{"compound": "SnAlAu₂", "space_group": "P6̄m2, No. 187", "method": "PW91", "volume per atom [Å³/atom]": 21.3}